First-principles data

With PBEsol, we obtain for KLaTi2O6 (potassium lanthanum titanium oxide) (Amm2, #38) a formation energy per atom of -3.15 eV atom⁻¹.
Calculations on Sc4O3S3 (P2/m, #10) with r2SCAN+D3(BJ) yield a formation energy per atom of -2.75 eV atom⁻¹.